First-principles data

hybrid DFT (HSE06) run on Al2GaInO6 (C2/m) finished: calculated electronic band gap = 4.3 eV
DFT (r2SCAN) run on NbAs (P-6m2) finished: formation enthalpy = -0.8 eV atom⁻¹
r2SCAN+rVV10 run on GeIn2Te (I-42d) finished: volume = 32 Å3/atom
r2SCAN+U run on O9V3Zr(111) surface (Cc) (remark: may be polar) finished: E_surf = 0.6 J m⁻²
DFT (r2SCAN) run on MoAlSi (P3212) finished: ΔE_ads(NH3) at the r²SCAN level = -1.28 eV, r2SCAN adsorption energy difference (H2O minus NH3) = 0.472 eV
DFT (PBEsol) run on Ag9SrZn2(310) surface (I4_1/amd) finished: E_surf = 1.0 J m⁻²
hybrid DFT (HSE06) run on AgCuGeHgS4 (I-4) finished: calculated smallest direct gap = 1.04 eV, calculated band gap with SOC = 1.02 eV
the study of doping limits (r2SCAN, against HSE06's band edges) run on cubic In2O3 finished: CBM energy minus n-type Fermi-level pinning energy = -2.18 eV, EF − EV at the p-type doping limit = 0.94 eV
DFT (r2SCAN) run on AgIn2Zr (P4/mmm) finished: volume = 21 Å3/atom
HSE06, as a correction to r2SCAN+rVV10 run on HgTe3Zn2(010) surface (Cc) finished: HSE06 ionisation potential (IP) = 5.47 eV, depth of the HSE06 conduction band edge below the vacuum level at the most stable surface = 3.91 eV
r2SCAN+rVV10 run on chalcopyrite As2SnZn finished: degree of elongation of the equilibrium particle shape = 1.07, flatness of the Wulff polyhedron = 1, surface area fraction of the dominant form on the equilibrium crystal shape = 32 %, weighted surface energy of the Wulff shape = 0.84 J m⁻², formation energy at a particle size of 5 nm = -0.087 eV atom⁻¹, ECS sphericity = 0.97
DFT (r2SCAN) run on chalcopyrite GeP2Zn (I-42d) finished: electronic contribution to the dielectric constant from r2SCAN = 10.56; vs expt.: electronic permittivity 10.07 (chalcopyrite)
DD-RSH-CAM with spin-orbit coupling run on CdO3Sb (R3) finished: calculated electronic band gap = 2.8 eV
DFT (r2SCAN) run on AlGeLa (I4_1md) finished: average formation energy E_f for a vacancy set = 1.23 eV
r2SCAN+rVV10 run on AgBO4Zn2(114) surface (I-42m) finished: E_surf = 1.3 J m⁻²
DFT (r2SCAN) run on Al2GaPd5 (Cmmm) finished: K0 = 173 GPa
DFT (r2SCAN) run on Au4Si2Y (Cmmm) finished: volume = 18 Å3/atom
hybrid DFT (HSE06) run on O6Sc3Y (Ia-3) finished: calculated smallest direct gap = 5.48 eV
r2SCANh run on Mg23S32SnZn8 (P-42m) finished: magnetic moment per atom = 0.0 μB per atom
hybrid DFT (HSE06) run on CaO5Ti2 (Pbam) finished: calculated electronic band gap = 4.3 eV
DFT (r2SCAN) run on CGeTaV (P6_3mc) finished: volume = 13 Å3/atom
DFT (r2SCAN) run on Al2Si2Y (P-3m1) finished: calculated density = 3.30 g/cm³, signed distance to the hull of all other phases (positive above) = -12 meV/atom, energy of cohesion = 4.54 eV atom⁻¹, D(EF) = 0.31 per eV per atom
DFT (r2SCAN) run on SnSr3Tl2 (Cmmm) finished: calculated density = 6.53 g/cm³, signed distance to the hull of all other phases (positive above) = 39 meV/atom, energy of cohesion = 2.70 eV atom⁻¹, D(EF) = 0.39 per eV per atom
the study of doping limits (r2SCAN, against HSE06's band edges) run on Al6Ca5O14 (Cmc2_1) finished: CBM energy minus n-type Fermi-level pinning energy = 0.44 eV, EF − EV at the p-type doping limit = 1.14 eV